First-principles data

ZnIn<sub>2</sub> [I4/mcm] was studied in HSE06, where its N(E) within ~0.2 eV of E<sub>F</sub> equals 0.370 states/eV per atom. Within r2SCAN, Hf<sub>4</sub>InSnN<sub>2</sub> [P-6m2] is found to have a phonon contribution to the basal-plane electrical resistivity at 300 K of 19.96 uOhm cm, a phonon-limited resistivity along the c axis at 300 K of 57.28 uOhm cm, a total EPC strength λ of 0.467 and an electron MFP at 300 K of 6.124 nm. CuAl [Pm-3m] (+2.4% biaxial strain in the (001) plane, other dimensions held) was studied in HSE06, where its calculated bandgap energy equals 0.0 eV. In the lab, unstrained CuAl (C2/m) shows a band gap of 0 eV (metallic, no gap). Within LDA, NbB<sub>4</sub> [P6<sub>3</sub>/mmc] is found to have a N(E) within ~0.2 eV of E<sub>F</sub> of 0.304 states/eV per atom. Within PBEsol, Hf<sub>3</sub>Ge<sub>3</sub>N<sub>8</sub> [R-3m] (+1.5% isotropic strain within the (11-20) plane) is found to have a strain energy per atom of 6.178 meV atom⁻¹ and a ⟨σ<sub>∥</sub>⟩ (tension positive) of 5.643 GPa. Cd6Zn2SSe7 [P3m1] (+4.5% biaxial strain in the (0001) plane, other dimensions held) was studied in r2SCAN, where its strain energy per atom equals 37.22 meV atom⁻¹ and its ⟨σ<sub>∥</sub>⟩ (tension positive) equals 4.479 GPa. Within r2SCAN, KNa<sub>2</sub>InCl<sub>6</sub> [R-3] is found to have a calculated smallest direct gap of 4.493 eV. GaAl<sub>5</sub>N<sub>4</sub>P<sub>2</sub> [P3m1] (external pressure of 4.5 GPa) was studied in PBEsol, where its lowest optical-branch frequency at the BZ center (negative for an imaginary mode) equals 54.18 cm⁻¹. NbCo2Sn [Fm-3m] was studied in HSE06, where its calculated bandgap energy equals 0.0 eV. TiNbB2 [Pm] was studied in MS-PBEl, where its N(E) within ~0.4 eV of E<sub>F</sub> equals 0.384 states/eV per atom and its excess enthalpy over a mechanical mixture of Cmcm NbB and Cmcm TiB equals -8.161 meV atom⁻¹. Within PBEsol, CsNaCaH<sub>4</sub> [I4mm] is found to have a heat of formation of -0.3 eV/atom. InAlWO6 [P-31c] (ε_biax = +2% in the (0001) plane) was studied in r2SCAN, where its static relative permittivity equals 25. Within PBEsol, NaRhO<sub>2</sub> [Fd-3m] is found to have a lowest optical-branch frequency at the BZ center (negative for an imaginary mode) of 167.9 cm⁻¹, a lattice thermal conductivity at 300 K, averaged over x, y and z of 23.84 W/(m·K) and a directionally averaged lattice thermal conductivity at 300 K without isotope scattering of 23.86 W/(m·K). TaWV4 [Cmmm] was studied in PBEsol, where its bulk elastic modulus equals 216 GPa. BaSrCa<sub>2</sub>Ni<sub>4</sub>Si<sub>4</sub> [I4mm] was studied in HISS+SOC, where its calculated bandgap energy equals 0.0 eV. Within PET-MAD-S 1.6+D3(BJ) (machine-learned potential), CdSiN2 [I-42d] (+2.4% biaxial strain in the (001) plane) is found to have a lowest optical-branch frequency at the BZ center (negative for an imaginary mode) of 122.2 cm⁻¹.